| Compound | Space group | System | Theory | Remark | Result | lab value |
|---|---|---|---|---|---|---|
| conversion of adsorbed MoOCl4 and adsorbed SiCl3 into adsorbed MoOCl3 and adsorbed SiCl4 on Si-terminated Mo5Si3(110) | - | - | harmonic transition-state theory on r2SCAN+rVV10//rev-vdW-DF2 | the same calculation in rev-vdW-DF2 missed its lab check on barriers; a bond is so stretched that an adsorbate may be little more than its pieces; the barrier may be too low, as DFT didn't follow the whole path; a much lower path may exist | log10(k_rev/s⁻¹) at 300 °C, per site at unit coverages 1.6 | - |
| MoO2Br2* → MoO2Br* + Br* on Mo(321) already carrying 5.4 × 10¹⁴ Al adatoms/cm² | - | in-plane cell area 1.11 nm² | r2SCAN+rVV10//rev-vdW-DF2 | the same calculation in rev-vdW-DF2 missed its lab check on clean surfaces' barriers | apparent activation energy relative to the gas-phase reactant -5.39 eV | - |
| wurtzite aluminum nitride | - | Y_{Al}-Hf_{Al} associate, charge -1, spin 1, about Cs symmetry, nucleus: Al with 4 N at 1.88 to 1.90 Å, 5.44 Å from the atom with the most spin, mean of 2 alike | r2SCAN on HSE06 geometries | - | ²⁷Al nuclear quadrupole coupling constant (NQCC) 1.92 MHz; spin density integrated over the atom's Voronoi cell 0.005 electrons | - |
| Br_Se-doped wurtzite CdSe (P63mc, 1.39% of Se sites, 2.4×10²⁰ cm⁻³) | - | ordered doping with neutral centers, lattice parameters constrained to undoped r2SCAN+rVV10 values, excluding spin-orbit coupling | TASK on r2SCAN geometries | not checked against measurements | rigid-band EF − E_CBM of the pure host at equal electron concentration 0.683 eV; g(EF) of the undoped host in the rigid-band model at equal electron concentration 7.1e+20 per eV per cm³ | - |
| bare GaN(10-10) | - | C atom (bonded to 2 H, C and Al, and to Ga of the surface) of intact adsorbed AlEt3, coverage 1.01 per nm² | HSE06 ΔSCF on r2SCAN+rVV10 geometries | not checked against measurements; at best metastable, as a reacted form is lower | XPS chemical shift of C 1s with respect to C bound to 2 H, C and Al in gaseous triethylaluminium -0.05 eV | - |
| non-crystalline In–Ga–Zn oxide with [In]:[Ga]:[Zn] = 1:4:1 | - | Ga atom (with a share of the trapped electrons; neighbours O at 1.88, 1.89 and 1.97 Å; nearest metal Zn at 2.33 Å; 3.94 Å from the defect) at interstitial H (charge -1; as a hydroxyl; nearest metals Zn at 2.4 Å, Ga at 2.5 Å, Zn at 2.6 Å, Ga at 2.6 Å and In at 3.1 Å) | r2SCAN | a learned potential made the glass; metals trap two of the electrons, and in HSE06 such forms are almost never as stable as charge +1; includes a lasting rearrangement of the glass | Δns in the atomic sphere relative to the same atom without the defect 0.15 | - |
| reaction Ti(cyclo[CCHCHCHCH])(CH3)2(Cp)* → Ti(CH3)2(Cp)* + cyclo[CCHCHCHCH]* on Si/Ti-terminated Ti5Si3(0001) | - | - | RPBE//rev-vdW-DF2 | this method puts whole depositions too far uphill; the program warned about an electronic state; an adsorbate's ring lies on the surface, and has nearly left its metal | reaction energy with each species adsorbed separately -1.33 eV | - |
| bare GaP (001) slab with a mixed-dimer 2×4 reconstruction | - | neutral As atom on P's site, A = 2.36 nm² per surface cell | rev-vdW-DF2//r2SCAN+rVV10 | r2SCAN+rVV10 missed its lab check | surface segregation energy from layer 7 to the outermost layer, negative if favored -0.36 eV; segregation energy from the seventh atomic layer to the third atomic layer (negative if favourable) -0.16 eV; energy change on moving the atom from the seventh to the fifth atomic layer, negative if favourable -0.05 eV | - |
| α-cristobalite SiO2(101) with 4.9 single silanols per nm² | - | reaction O-H* + AlBr3 → O-AlBr2* + HBr (first ligand exchange), 1.63 nm² cell | r2SCAN+rVV10 | - | highest occupied level of the slab relative to the vacuum level before the reaction -8.31 eV; slab LUMO energy relative to vacuum before the reaction step -1.59 eV; ε_HOMO of the product slab relative to the vacuum level after removal of any volatile product -7.82 eV; slab LUMO energy relative to vacuum after the reaction step (any gaseous product removed) -1.95 eV | - |
| O interstitial near the SiO2/4H-SiC(11-20) interface | - | 1.0 Å deep in the amorphous SiO2 measured from interface #2, number of Si bonds 2 for charge +2 e and 2 for charge -2 e | r2SCAN | one site in one model; includes a wider rearrangement of the stack; the defect moves or rebonds away from this site; its depth differs with its charge; the same calculation in HSE06 missed its lab check | Fermi level above the 4H-SiC VBM at which charge states +2 and +1 have equal formation energy 1.38 eV; Fermi level above the 4H-SiC VBM at which charge states +1 and 0 have equal formation energy 1.94 eV | - |
| diamond (carbon) | - | Vac_{C}-Mg_{C} associate, lowest-energy structure taken separately for each charge | r2SCAN | the spin is unsure | relaxation volume in charge state -1 with the Fermi level at the valence band maximum 6.2 Å^3; relaxation volume at charge -1, Fermi level at the bottom of the conduction band 5.4 Å^3; lowest (most negative or least positive) strain derivative of the formation energy among defect orientations, (001) biaxial tension, charge state -1, Fermi level at the valence band maximum -389 meV/%; upper bound over defect orientations of the formation energy change per unit tensile biaxial strain in the (001) plane, charge -1, Fermi level at VBM -272 meV/%; strain derivative of the defect formation energy for uniaxial stress along [110] (tensile strain positive), charge state -1, EF at the VBM, minimum over defect orientations -281 meV/%; strain coefficient of the formation energy (tension positive) for uniaxial loading along [110] with free lateral relaxation, most positive over orientations, charge -1, Fermi level at EV -91 meV/% | - |
| Pt | Fm-3m | (100) surface, unreconstructed | LDA on rescaled PBEsol geometries | not checked against measurements | E_vac − EF 6.03 eV | work function = 5.8 eV ((100) face) |
| intermediate of the gas-phase ligand exchange TiHCpCl2 + BH3 → TiH2CpCl + BH2Cl | - | S = 0, new bonds formed and old bonds not yet broken | ωB97X-D3(BJ) | - | B-Cl bond distance (bond that forms during the reaction) 1.91 Å; Mayer bond order for the boron–chlorine bond established in the course of the reaction 0.81 | - |
| amorphous In-Zn oxide (In:Zn = 2:1) | - | In atom (bonded to 6 O; 3.94 Å from the defect) at an O vacancy holding one H (charge +1; as H on metal; the missing O was bonded to 3 In and 1 Zn; nearest metals Zn at 2.0 Å, In at 2.1 Å, In at 2.2 Å, In at 2.8 Å and In at 3.5 Å) | LAK on r2SCAN geometries | such values missed their lab check, which had only other elements; a learned potential made the glass | ¹¹⁵In NMR quadrupolar coupling parameter C_Q 221 MHz | - |
| non-crystalline In–Ga–Zn oxide with [In]:[Ga]:[Zn] = 2:3:1 | - | In atom (bonded to 6 O; 2.76 Å from the defect) at interstitial H (charge +1; as a hydroxyl; nearest metals Ga at 2.5 Å, In at 2.6 Å, In at 2.8 Å, In at 2.8 Å and In at 3.1 Å) | r2SCAN | such values missed their lab check, which had only other elements; a learned potential made the glass | ¹¹⁵In NMR quadrupolar coupling parameter C_Q 155 MHz; electric field gradient asymmetry parameter 0.66 | - |
| reaction Si2Cl6* → 2 SiCl3* on Co/Si-terminated CoSi(100) precovered with 2.6 Me-amd per nm² | - | 1.56 nm² cell, Me-amd: N,N'-dimethylacetamidinate | harmonic transition-state theory on rev-vdW-DF2 | this method missed its lab check on clean surfaces' barriers; the barrier may be too high, as the path starts above the reactants' lowest state; the barrier may be too low, as DFT didn't follow the whole path; may be too fast, as any rise to the separated fragments isn't counted | 200 °C forward rate constant, log10(k/s⁻¹) -0.2; 300 °C forward rate constant, log10(k/s⁻¹) 2.3; 400 °C forward rate constant, log10(k/s⁻¹) 4.0; log10(reaction probability per collision from the gas) at 300 °C, site blocking by the layer ignored -4.7 | - |